DFT-r2SCAN predicts that B bound to the O vacancy in RuO<sub>2</sub> (P4<sub>2</sub>/mnm, no. 136) (B next to 4 O) (remark: run without spin, though r2SCAN would give the crystal moments) has a shortest B-O distance of 1.48 Å, a distance of B from the nearest ideal O site (an occupied one) of 1.78 Å and a distance of B from the nearest vacated O site of 2.8 Å.